Simulation summary

- O1 Se1 W1 in P-6m2, -3% axial strain in the [0001] direction: rev-vdW-DF2 (remark: without LO-TO splitting) top optical phonon 672 cm⁻¹